Within r2SCAN with half a core hole, an O atom (of a hydroxyl; neighbours Zn at 2.05 Å (which has 4 O), Ga at 2.06 Å (5 O), In at 2.59 Å (6 O); H at 0.976 Å; 0.98 Å from the defect) at interstitial H (charge +1; as a hydroxyl; nearest metals Ga at 2.4 Å, Zn at 2.5 Å, Zn at 2.6 Å, In at 2.9 Å and Zn at 2.9 Å) in amorphous InGaZnO4 (cooled at 270 K/ps) (1 eV broadening, energy scale calibrated to ZnO's measured peak) (remark: such values missed their lab check; a learned potential made the glass; includes a lasting rearrangement of the glass) is found to have a leading-edge position of the O K-edge XAS at σ$_{abs}$ = 0.25 Mb of 533.74 eV, an O K-edge XAS centroid (528–548 eV) of 539.76 eV, a position of the 1st of 3 absorption peaks at the O K edge of 535.4 eV, an absorption peak position E$_{peak}$ at the O K edge (peak 2 of 3) of 538.1 eV and an energy of the 3rd of 3 absorption maxima at the oxygen K edge of 542.3 eV.